First-principles data

- amorphous InGaZnO4 of low density (5.24 g/cm³), O atom (bonded to 2 In and 2 Ga at 1.90 to 2.21 Å), defect-free, quenched sample 1: HSE06 on r2SCAN geometries (remark: such values missed their lab check; a learned potential made the glass) C_Q(¹⁷O) -2.21 MHz